Calculated properties

Task: estimate the PBE0-D3(BJ)//ωB97X-D3(BJ) result for the gas-phase abstraction Ti(N(CH3)2)3Cp + H → Ti(CH3NCH2)(N(CH3)2)2Cp + H2 (remark: the same calculation in ωB97M-V missed its lab check on transition metals' reaction enthalpies).
Answer: reaction enthalpy at 298 K -81.2 kJ/mol

Q: What does LDA on r²SCAN+rVV10 geometries give for a short-circuited Au(111)/Hf₀.₅Zr₀.₅O₂(001)/Au(111) capacitor with a polar Pca2_1 film (8-cation-plane slab with ordered cations, fcc Au epitaxially strained to the slab, atomically abrupt contacts, no domain walls, zero of polarization at cubic fluorite) (remark: not checked against measurements; an electrode reconstructed)?
A: The out-of-plane electric field in the film (negative if it opposes the polarization) is -0.4 MV/cm.

Q: What does PBEsol ΔSCF on r²SCAN geometries give for an O atom (bonded to 2 Zr at 2.10 to 2.13 Å and 2 Hf at 2.15 to 2.35 Å; 4.4 Å into the orthorhombic Hf0.5Zr0.5O2 from the electrode's outer plane that the polarization points away from) in a stack of o-phase Hf₀.₅Zr₀.₅O₂ with W(001) top and bottom electrodes (remark: atoms' shifts narrowly missed their lab check; one small model of the interface; the oxide's binding energies are probably too high)?
A: The core-level O 1s binding energy (from the Fermi level, calibrated to one measured line) is 531.69 eV.

Task: estimate the r²SCAN with HSE06 band edges + a polaron self-interaction correction result for a Pᵢ center in sphalerite zinc selenide (best-case growth conditions for incorporation, μ_P = 0 eV with the elemental standard state as zero) (remark: a lower state may be missing; not checked against measurements).
Answer: formation energy with Fermi level at valence band top (charge 0) 3.41 eV and formation energy with Fermi level in mid gap 3.41 eV

Task: estimate the PBE0-D3(BJ)//ωB97X-D3(BJ) result for the unimolecular decomposition of SiCl₃(NiPr₂)(g) to SiCl₂(NiPr₂)(g) and Cl(g) (remark: not checked against measurements).
Answer: bond dissociation energy at 0 K 4.64 eV

Task: estimate the RPBE-D3//r²SCAN+rVV10 result for SiH2(NEt2)2 adsorbed on Si(110), with one H on each top Si atom (coverage 0.60 per nm², intact) (remark: not checked against measurements).
Answer: adsorption energy (negative if bound) -0.53 eV

Q: What does scalar-relativistic PBE0 give for a pair of neutral As and La atoms in vacuum (lowest state found, impact parameter b = 0, vs. Ecm) (remark: not checked against measurements)?
A: The distance of closest approach (at 1 eV) is 1.942 Å, the distance of closest approach (at 3 eV) is 1.870 Å, the distance of closest approach (at 10 eV) is 1.709 Å, the distance of closest approach (at 30 eV) is 1.488 Å, the distance of closest approach (at 100 eV) is 1.192 Å and the distance of closest approach (at 300 eV) is 0.921 Å.

Task: estimate the r²SCAN-D4//ωB97X-D3(BJ) result for the dipolar dissociation (DD) channel e⁻ + SiF₃O → F⁻ + [SiOF₂]⁺ + e⁻ (gas phase) (remark: not checked against measurements).
Answer: thermochemical threshold energy at 0 K 12.49 eV

Task: estimate the r²SCAN on HSE06 geometries result for a C_Si center in α-quartz silica [P3₂21] (charge +1, spin 1/2, about C1 symmetry, nucleus: Si with 4 O at 1.60 to 1.66 Å, 1.66 Å from the atom with the most spin).
Answer: net spin on the atom (in its Voronoi cell) -0.007 electrons

Q: What does transition-state theory on optB88-vdW//r²SCAN+rVV10 give for the reaction [C5H9O2]* + Ru(tmm)(CO)3 → [C5H9O2]Ru(tmm)(CO)2* + CO (Ru(tmm)(CO)3 = tricarbonyl(trimethylenemethane)ruthenium) at a full inhibitor layer of pivalic acid (bound by tBuCOOH → C5H9O2* + ½ H2; 3.4 per nm²) on clean Cu(111) (1.48 nm² supercell, gas pressure 10 Pa) (remark: not checked against measurements; a higher saddle may lie on the way; an unconfirmed saddle; with estimated vibrations)?
A: The log10 of the rate constant of the reaction from the adsorbed state in s⁻¹ (250 °C) is -13.6.

Q: What does ωB97M-V//ωB97X-D3(BJ) give for the fragmentation of gaseous IrOCl₂⁺ to IrOCl⁺ and a neutral Cl atom (remark: not checked against measurements)?
A: The dissociation energy at 0 K is 3.24 eV.

Task: estimate the rev-vdW-DF2 result for the surface reaction CH₃N(CH)CHCN(CH₃)CH₃(ads) + O(ads) → CH₃N(CH)CHCN(CH₂)CH₃(ads) + OH(ads) on Co(0001).
Answer: C-H distance in the transition state (breaking bond) 1.45 Å, H-O distance in the transition state (forming bond) 1.21 Å, magnitude of the transition state's imaginary frequency (rigid slab) 1321 cm-1, net Bader charge on the adsorbate in the transition state -1.71 e and zero-point correction to the forward barrier -0.16 eV

Q: What does r²SCAN give for Ga on Si's site next to interstitial H in 4H-SiC [P63mc] (4H polytype, charge 0, C1 symmetry, local vibrational mode: the 3rd highest of 3, a bend or wag of H across its bond to C, in a phonon gap) (remark: its lab check passed, but had no case like this)?
A: The harmonic wavenumber is 667 cm-1.

Q: What does HSE06 on r²SCAN geometries give for an O atom (bonded to 1 In and 2 Ga at 1.83 to 2.26 Å) in InGaZnO₄ (amorphous, low density, 5.24 g/cm³) (melt-quench model no. 6, without defects) (remark: such values missed their lab check; a learned potential made the glass)?
A: The quadrupole coupling C_Q of ¹⁷O is 5.47 MHz.

Task: estimate the r²SCAN result for As on Si's site in C54 TiSi2 [Fddd] (remark: not checked against measurements).
Answer: lowest principal value of the elastic dipole (positive if it expands the crystal) 1.0 eV, middle principal value of the elastic dipole (positive if it expands the crystal) 2.5 eV and highest principal value of the elastic dipole (positive if it expands the crystal) 2.8 eV

Task: estimate the rev-vdW-DF2 result for Hf(NEt2)4 adsorbed on Mo(110), with half a layer of O in threefold hollows (2×1) (molecularly adsorbed at 0.55 per nm²) (remark: at best metastable, as a reacted form is lower in r2SCAN+rVV10).
Answer: shortest bond from adsorbate Hf to surface O 2.38 Å